Computed values

YSc2InN4 (Cccm) | PET-MAD-S 1.6+D3(BJ) (machine-learned potential) | bulk elastic modulus 180 GPa
Al3P2As (P3m1), under uniaxial strain of +0.5% in the [0001] direction | TPSS | volume per atom 22 Å³/atom
C15b Laves phase MgCu4Sn | GGA-PBEsol | volume per atom 14 Å³/atom
Al4AsPSb2 (Fmm2) | PW91 (remark: doubtful: it includes the strain energy of another functional's geometry) | formation energy -0.4 eV atom⁻¹
RhCo6 (Cmcm) | GGA-PBEsol (remark: doubtful) | magnetic moment per atom 1.6 μB/atom
ZrSn3Se8 (P-3m1) | rVV10 | formation energy -0.6 eV atom⁻¹
vacancy-ordered double perovskite Rb2SnBr6, in the Rb2SnCl6 lattice | GGA-PBE (remark: doubtful) | orientationally averaged electronic relative permittivity εr,∞ 3.897 | static refractive index n(0) averaged over directions 1.974
Sc2Ni2SnSe (R3m) | GGA-PBEsol | formation energy -0.8 eV atom⁻¹
Mn3Co3Sn2 (P4mm) | r²SCAN (remark: not the ground state) | magnetic moment per atom 1.6 μB/atom
KCaCO3F (P-6m2) | HSE | calculated minimum direct band gap 6.065 eV
SrPbSn2O6 (Pmm2) | mBJ | electron band mass 0.28 m0
InGa3As4 (P3m1) | HSE03 | calculated minimum direct band gap 0.558 eV; vs experiment: In0.25Ga0.75As (alloy, F-43m): band gap 1.18 eV (film, strained on GaAs, optical measurement)
wurtzite AlSb (P63mc) | HSE | calculated band-gap energy 1.6 eV; vs experiment: AlSb (sphalerite, F-43m): band gap 1.6 eV (298 K)
VPtSe2Te2 (P2/m) | vdW-DF2 (remark: doubtful: it includes the strain energy of another functional's geometry) | formation energy -0.2 eV atom⁻¹
SrAl2TiO6 (I-42m) | r²SCAN | electron band mass 1.43 m0
PbFe2HfO6 (P4/mmm), P = 6 GPa | GGA-PBEsol | length of lattice vector a 3.658 Å | lattice parameter c 7.453 Å | D_calc 9.879 g/cc | mean distance to the closest neighbouring atom 1.983 Å | mean bond length between the Hf site and its 12 nearest neighbours 2.439 Å
SrCaHf2O6 (P4/mmm) | GGA-PBE | length of lattice vector a 5.827 Å | lattice parameter c 4.120 Å | D_calc 6.895 g/cc | mean distance to the closest neighbouring atom 2.230 Å
ZrOHCl (Pmm2) | GGA-PBE | DOS near EF (about ±0.2 eV) 0.577 states/eV per atom | Fermi velocity averaged over the Fermi surface 2.175 10⁵ m/s
RuCoNi (Cm) | SevenNet-0 (machine-learned potential) | min. optical phonon freq. at Γ (imag. as negative) 85.95 1/cm
Ca2MnP2 (Cm) | GGA-PBE | length of lattice vector a 20.62 Å | cell parameter along the b axis 4.147 Å | lattice parameter c 13.61 Å | β angle of the conventional unit cell 109.5 deg
NiMoAl10 (P312), -0.5% biaxial strain parallel to (0001) | PET-MAD-S 1.6 (machine-learned potential) | strain energy per atom 0.529 meV/atom | average in-plane normal stress (+ tensile, − compressive) -1.154 GPa
Bi2RuFeO6 (R3), +2% biaxial strain parallel to (0001) | GGA-PBEsol | volume per atom 12 Å³/atom
LaMn2Ge2 (I4/mmm) | PET-OMat-S (machine-learned potential) | volume per atom 18 Å³/atom
HgCu2 (P-3m1) | GGA-PBEsol | DOS near EF (about ±0.2 eV) 0.280 states/eV per atom
Cu5Pt3Ni2 (P2/m) | EAM (force field) (remark: doubtful: it relaxed to a cell whose proportions differ from the given one's by over 8%) | volume per atom 12 Å³/atom
InGaAsSb (Pmm2), on the lattice of InGaPSb | MACE-MPA-0 (machine-learned potential) (remark: without LO-TO splitting) | highest phonon wavenumber at q = 0 (without LO–TO splitting) 237 1/cm
PbCd5S2Se4 (Cm), under uniaxial strain of +1.5% in the [010] direction, other dimensions fixed | MACE-MPA-0 (machine-learned potential) | strain energy per atom 1.108 meV/atom | axial stress under uniaxial loading (tensile positive) 0.778 GPa
As2S3, nanosheet, +2% in-plane uniaxial strain perpendicular to the shortest lattice vector | PBEsol+D3 | EA 3.8 eV
BaV3O6 (R3m) | PBE+U | formation energy -2.2 eV atom⁻¹
RbAu3Se2 (P-3m1), +2.4% biaxial strain parallel to (0001) | GGA-PBEsol | min. optical phonon freq. at Γ (imag. as negative) 34.31 1/cm | orientationally averaged electronic relative permittivity εr,∞ 7.065 | static refractive index n(0) averaged over directions 2.658
ordered W0.375Mo0.625 (C2), (001)-plane biaxial strain: +2.4%, cell clamped out of plane | GGA-PBEsol | DOS near EF (about ±0.2 eV) 0.582 states/eV per atom | average in-plane normal stress (+ tensile, − compressive) 14.54 GPa
InGa2BN4 (P3m1) | rev-vdW-DF2 | calculated minimum direct band gap 0.961 eV